Task: estimate the RPBE//rev-vdW-DF2 result for the reaction Rh(cod)(Cp)* → Rh(cyclo[CH2CH2CHCHCH2CHCHCH])(Cp)* + H* on Rh(111) precovered with 7.6 O per nm² (1.57 nm² cell, cod: 1,5-cyclooctadiene) (remark: the layer rearranges into a higher form than its reference, and a lower one may exist; the search may have missed a lower arrangement of the layer; any barrier to entering the layer is left out).
Answer: ETS relative to the gas-phase reactant 0.92 eV

Q: What does DD-r²SCAN give for Ti_Ga in gallium phosphide GaP (in its lowest form at each charge) (remark: not checked against measurements)?
A: The transition level ε(1-/0) measured from the VBM is 1.52 eV, the rate of change with pressure of ET − EV for the (0/-1) level is 6 meV/GPa and the ∂(E_CBM − ε(0/-1))/∂P is -23 meV/GPa.
Measurements on GaP (F-43m) find a defect level below the conduction band of 0.5 eV (for Ti, acceptor).

Q: What does r²SCAN+rVV10//rev-vdW-DF2 give for N(CH3)3 loss from AlH3(N(CH3)3)* to give AlH3* + N(CH3)3* on copper (111) (remark: this method puts whole depositions too far uphill)?
A: The ΔE_rxn (species adsorbed separately) is 0.26 eV.

Task: estimate the r²SCAN+rVV10 with PBEsol's Born charges and ε∞ result for Ce-doped anatase TiO2 (1 Ce replacing Ti per 16 f.u.) (stress-free, space group C2, the ideal anatase cell's axes a ≤ b, single domain at 0 K and fixed strain) (remark: this method missed its lab check; seems to include a switch that may be irreversible; the cell is polar, so this may be a frozen ferroelectric's response).
Answer: effective dielectric constant along the b axis over a ±1 MV/cm field range 80.0, P_ind along b (E = 1 MV/cm, stiffer sense) 5.62 μC/cm², volumetric capacitive energy density at 1 MV cm⁻¹ along b, for the field sign giving the smaller induced polarization 2.71 J/cm³, P(1 MV/cm) − P(0) along the softer sense of b 8.36 μC/cm² and Wst (1 MV/cm, E ∥ b, softer sense) 2.96 J/cm³

Task: estimate the transition-state theory on r²SCAN+rVV10 result for the reaction MoOF4 → MoOF3* + F* at a full inhibitor layer of butanethiol (bound by BuSH → C4H9S* + ½ H2; 5.6 per nm²) on bare TiN(100) (1.78 nm² cell, gas at 10 Pa) (remark: not checked against measurements; from a constrained structure, not a true saddle; its electronic state is in doubt; other bonds change too; the adsorbed precursor is ionized, so this holds only at about one per cell; the inhibitors move aside, over an unknown barrier; the reference layer relaxed to a lower form; the top may be a constrained point on the way into the layer; with estimated vibrations).
Answer: base-10 logarithm of the per-site net rate in s⁻¹ at 250 °C, assuming no competing reactions -6.4, base-10 logarithm of the per-site net rate in s⁻¹ at 400 °C, assuming no competing reactions -5.0 and base-10 logarithm of the per-site net rate in s⁻¹ at 550 °C, assuming no competing reactions -4.1

Task: estimate the B3LYP-D4/C-PCM with no outer waters result for [FeF(OH)(H2O)4]⁺(aq) (octahedral, sextet).
Answer: distance from the most positive H to its bonded O atom 0.972 Å, zero-point vibrational energy 295.5 kJ/mol and coordination number of Fe 6

Q: What does transition-state theory on ωB97M-V//r²SCAN+rVV10 give for the reaction O-H* + MoO2Cl2 → O-MoO2Cl* + HCl (first ligand exchange) on hydroxylated wurtzite ZnO(0001) surface with a bridging OH density of 5.6 nm⁻² (1.08 nm² cell) (remark: r2SCAN+rVV10 missed its lab check on barriers; a higher saddle may lie on the way; a more strongly bound state lies off this path; other bonds change too; the polar slab has an unscreened field; the products lie above the transition state)?
A: The log10(k/s⁻¹) from the adsorbed state at 100 °C is -5.6, the log10(k/s⁻¹) from the adsorbed state at 200 °C is -1.5, the log10(k/s⁻¹) from the adsorbed state at 300 °C is 1.1 and the log10(k/s⁻¹) from the adsorbed state at 400 °C is 3.0.

Task: estimate the RPBE//rev-vdW-DF2 result for the reaction CHNH* → CNH* + H* on Si-terminated NiSi2(111) (remark: not checked against measurements).
Answer: ΔE_rxn (species adsorbed separately) 0.60 eV